Calculated properties

When orthorhombic RuNiSi in Pnma is calculated with HSE06, the calculated E$_{gap}$ is 0.00 eV.

When the (110) surface of Ni4AgAl5 in P4/mmm (8.1 Å film) is calculated with LDA, the work function φ is 4.69 eV.

When cubic SrPd$_4$Ag in F$\bar{4}$3m is calculated with r2SCAN, the D(E) averaged from about 0.4 eV below to about 0.4 eV above E$_F$ is 0.590 states/eV per atom.

We ran AM05 on a tetragonal ScRhCuSi$_2$(100) slab in I$\bar{4}$m2 (thickness t = 3.8 Å) and found that its D(E) averaged from about 0.2 eV below to about 0.2 eV above E$_F$ is 0.637 states/eV per atom.

We ran PBEsol on Mn at the Ni position (next to 2 Cr, 8 Ni and 2 Sb) in tetragonal CrNi$_6$Sb in P4/mmm (1 of 24 replaced) (remark: doubtful) and found that its substitutional energy is -0.09 eV.

We ran PBEsol on a neutral Pt antisite on the Co site in tetragonal CoPt$_2$Ni$_2$ in I4mm (25-atom supercell) and found that its average outward displacement of the defect's nearest neighbors is 0.054 Å and its largest atomic shift in the host crystal is 0.092 Å.

When Ga at the Si position in tetragonal GdRu$_2$Si$_2$ in I4/mmm (Ga doping level: 10%) is calculated with PBEsol+SOC, the D(E) averaged from about 0.4 eV below to about 0.4 eV above E$_F$ is 0.583 states/eV per atom, the net μ$_{spin}$ per cell is 35.47 Bohr magnetons, the largest on-site spin moment is 6.775 Bohr magnetons and the largest magnitude of the atomic orbital moment μ$_L$ is 0.026 Bohr magnetons.

We ran r2SCAN+SOC on the (10-10) surface of Hf6PtSe2 in P-62m (6.4 Å film) (remark: doubtful: it includes the strain energy of another functional's geometry) and found that its surface energy σ is 1.27 J/m^2.